compound & case & method & remark & result \\
\hline
gas-phase reaction Ru(C2H5)Cp(CO) + Si(OH)(CH3)(OSiH3)2 → RuH(OSi(CH3)(OSiH3)2)(C2H5)Cp(CO) & second reactant: a molecular model of a silanol beside a methyl; surface modeled: a low-k organosilicate & ωB97X-D3(BJ) & a species has a lower, rearranged form & H···O separation in the product after cleavage of this bond 2.32 Å; Mayer bond order (MBO) of the cleaved H–O bond in the product 0.00; length of the newly formed Ru–H bond in the product 1.58 Å; Mayer bond order of the new Ru-H bond in the product 0.77; length of the newly formed Ru–O bond in the product 2.05 Å; Mayer bond order of the new Ru-O bond in the product 0.59 \\
transition state of the gas-phase reaction Ru(C6H6) + C6H5OH → RuH(OC6H5)(C6H6) & triplet path; second reactant: a molecular model of a phenolic hydroxyl; surface modeled: an oxidised carbon mask, or a resist & ωB97X-D3(BJ) & another of the model's groups binds in the highest saddle, which may lie too low & d(H–O) of the breaking bond 1.47 Å; H–O Mayer BO (bond being broken) 0.28; d(Ru–H) of the forming bond 1.70 Å; BO_Mayer(Ru–H) of the forming bond 0.63; d(Ru–O) of the forming bond 2.59 Å; BO_Mayer(Ru–O) of the forming bond 0.19 \\
activated complex in the gas-phase reaction between H$_2$O and Si(OCH$_3$)(OSiH$_3$)$_3$ yielding CH$_3$OH and Si(OH)(OSiH$_3$)$_3$ & singlet path; second reactant: a molecular model of a methoxy group; surface modeled: silica & ωB97X-D3(BJ) & - & d(H–O) of the breaking bond 1.31 Å; H–O Mayer BO (bond being broken) 0.36; d(Si–O) of the breaking bond 1.79 Å; Si–O Mayer BO (bond being broken) 0.80; d(H–O) of the forming bond 1.13 Å; BO_Mayer(H–O) of the forming bond 0.55 \\
the transition state of the gas-phase reaction MoO2Br2 + C6H5OH → MoO(OC6H5)(OH)Br2 & singlet path; second reactant: a molecular model of a phenolic hydroxyl; surface modeled: an oxidised carbon mask, or a resist & ωB97X-D3(BJ) & - & d(H–O) of the breaking bond 1.26 Å; H–O Mayer BO (bond being broken) 0.37; d(Mo–O) of the forming bond 2.14 Å; BO_Mayer(Mo–O) of the forming bond 0.53; d(H–O) of the forming bond 1.17 Å; BO_Mayer(H–O) of the forming bond 0.53 \\
transition state of the gas-phase reaction MoCp2 + HOSiH2OSiH2OH → MoH(OSiH2OSiH2OH)Cp2 & triplet path; second reactant: a molecular model of a pair of neighbouring silanols; surface modeled: silica & ωB97X-D3(BJ) & - & d(H–O) of the breaking bond 1.62 Å; H–O Mayer BO (bond being broken) 0.12; d(Mo–H) of the forming bond 1.70 Å; BO_Mayer(Mo–H) of the forming bond 0.68; d(Mo–O) of the forming bond 2.93 Å; BO_Mayer(Mo–O) of the forming bond 0.15 \\
transition state of the gas-phase reaction Ru(tmm)(CO)2 + HOSiH2OSiH2OH → RuH(OSiH2OSiH2OH)(tmm)(CO)2 & triplet path; second reactant: a molecular model of a pair of neighbouring silanols; surface modeled: silica; tmm: trimethylenemethane & ωB97X-D3(BJ) & - & d(H–O) of the breaking bond 1.48 Å; H–O Mayer BO (bond being broken) 0.25; d(Ru–H) of the forming bond 1.65 Å; BO_Mayer(Ru–H) of the forming bond 0.61; d(Ru–O) of the forming bond 2.12 Å; BO_Mayer(Ru–O) of the forming bond 0.38 \\
gas-phase reaction MoO2Br2 + Si(OH)2(OSiH3)2 → MoO(OSi(OH)(OSiH3)2)(OH)Br2 & second reactant: a molecular model of a geminal silanol; surface modeled: silica & ωB97X-D3(BJ) & - & H···O separation in the product after cleavage of this bond 4.08 Å; Mayer bond order (MBO) of the cleaved H–O bond in the product 0.00; length of the newly formed Mo–O bond in the product 1.83 Å; Mayer bond order of the new Mo-O bond in the product 1.00; length of the newly formed H–O bond in the product 0.96 Å; Mayer bond order of the new H-O bond in the product 0.93 \\
transition state of the gas-phase reaction CH3C(O)OH + Si(OCH3)(OSiH3)3 → CH3OH + Si(OSiH3)3(OC(O)(CH3)) & singlet path; second reactant: a molecular model of a methoxy group; surface modeled: silica & ωB97X-D3(BJ) & - & d(H–O) of the breaking bond 1.46 Å; H–O Mayer BO (bond being broken) 0.28; d(Si–O) of the breaking bond 1.86 Å; Si–O Mayer BO (bond being broken) 0.73; d(H–O) of the forming bond 1.03 Å; BO_Mayer(H–O) of the forming bond 0.75 \\